ωB97M-V//ωB97X-D3(BJ) predicts that the gas-phase dissociation Htriaz⁻ → CH3CHNNNHCH(CH3)2 + CH3⁻ (parent molecule: 1,3-diisopropyltriazene) (remark: not checked against measurements; more diffuse functions might bind the anion more; the ion is at best metastable) has a dissociation energy at 0 K of 2.28 eV. ωB97M-V//ωB97X-D3(BJ) gives the As⁻ + CF₃ dissociation channel of gaseous As(CF₃)⁻ (remark: not checked against measurements) a dissociation energy at 0 K of 3.38 eV.